{"compound": "zinc-blende Si0.5Ge0.5", "method": "optB88-vdW", "longitudinal speed of sound in a polycrystal [km/s]": 6.243, "transverse speed of sound in a polycrystal [km/s]": 3.875, "elastic Debye temperature [K]": 453.1}
{"compound": "galena (lead sulfide)", "space_group": "Fm-3m", "system": "NaCl-type starting structure", "method": "PET-MAD-S 1.6 (machine-learned potential)", "longitudinal speed of sound in a polycrystal [km/s]": 3.549, "transverse speed of sound in a polycrystal [km/s]": 1.927, "elastic Debye temperature [K]": 213.9, "measured": "longitudinal speed of sound 3.77 km/s (galena, mean value for mineral), transverse speed of sound 1.91 km/s (NaCl type), Debye temperature 227 K (cubic, single crystal)"}